Computed values

PtAu5 (space group Cmmm), -1.2% biaxial strain in the (100) plane | HSE (remark: without LO-TO splitting) | highest zone-center phonon 155 cm⁻¹
InSbS₃ (space group C2/m), -1% biaxial strain in the (100) plane | rVV10 (remark: without LO-TO splitting) | highest zone-center phonon 301 cm⁻¹
CaZrGeO₅ (space group C2/c) | r²SCAN | lowest optical phonon at the zone centre (negative if imaginary) -34.54 cm⁻¹ | mean electronic relative permittivity 3.619 | long-wavelength refractive index (mean over directions) 1.903
wurtzite BeO (space group P63mc) | r2SCANh | calculated band gap 9.44 eV; vs measured: band gap 10.5 eV (300 K, average over anisotropy)
ZrVP (space group P6̄2m), on the lattice of ZrMoP | GGA-PBEsol | magnetic moment 0.32 μB per atom
Cd2Hg2SeTe3 (space group R3m) | GGA-PBEsol | formation energy -0.28 eV per atom
YAP (YAlO₃) | DD-r2SCANH | calculated band gap 8.65 eV
Ti₂Cu₃Ga (space group R3̄m) | PET-OMat-S (machine-learned potential) (remark: without LO-TO splitting) | highest zone-center phonon 331 cm⁻¹
Sc₂TaNbO₈ (space group P2) | GGA-PBEsol | formation energy -3.21 eV per atom
Cu3AsTe2Se2 (space group C2) | LDA (remark: doubtful: it includes the strain energy of another functional's geometry) | formation energy -0.04 eV per atom
half-Heusler HfPtGe (space group F-43m) | optB88-vdW | hole mass (harmonic mean over directions) 0.283 m_e | shear modulus (Hill average) 61.91 GPa | Young's modulus (Hill average) 163.1 GPa | elastic constant C11 208.5 GPa | elastic constant C12 119.0 GPa
Al₈PAs₆Sb (space group R3m) | PET-OMat-S (machine-learned potential) | bulk modulus 65 GPa